DFT results

m-HfO$_2$, W$_{\mathrm{Hf}}$–Ca$_{\mathrm{Hf}}$ pair, charge -2, spin 1, about C1 symmetry, nucleus: Hf with 7 O at 2.04 to 2.24 Å, 3.4 Å from the atom with the most spin by DFT-HSE06 (remark: hardly checked against measurements for such a metal; the isotropic part lacks core polarization) => principal ¹⁷⁷Hf hyperfine value (smallest in size) 7.73 MHz, principal ¹⁷⁷Hf hyperfine value (middle in size) 8.17 MHz, principal ¹⁷⁷Hf hyperfine value (largest in size) 8.69 MHz
HfZrO4 (Pc), Co on Hf's site, polar orthorhombic phase, Hf and Zr in alternate (001) planes, charge -2, spin 3/2, about C1 symmetry, nucleus: Hf with 7 O at 2.04 to 2.30 Å, 3.71 Å from the atom with the most spin by DFT-HSE06 (remark: hardly checked against measurements for such a metal; the isotropic part lacks core polarization) => principal ¹⁷⁷Hf hyperfine value (smallest in size) 0.67 MHz, principal ¹⁷⁷Hf hyperfine value (middle in size) 0.74 MHz, principal ¹⁷⁷Hf hyperfine value (largest in size) 1.03 MHz